Computed values

Compound; Symmetry; Case; Method; Remark; Result
W3MoS8; Imm2; -2% uniaxial strain along [100]; PBE+D3(BJ); -; "harmonic average of the effective mass of holes over crystal directions 0.691 m_e; strain-induced change in total energy 5.571 meV per atom; σ (uniaxial, tension positive) -5.122 GPa"
TiSiC2; #156; -; WC; doubtful; harmonic average of the effective mass of holes over crystal directions 1.875 m_e
ScIn2YN4; C2/m; -; revTPSS; doubtful; harmonic average of the effective mass of holes over crystal directions 0.412 m_e
Y2O3; P-421c; +1.6% biaxial strain in the (110) plane; DFT (r2SCAN); doubtful; harmonic average of the effective mass of holes over crystal directions 3.247 m_e